Computed values

Calculations on Sr1 Zn3 [Pmmn, No. 59] with r2SCAN yield an ε2^inter(3 eV) of 6.9 and an ε2^inter(5 eV) of 3.9.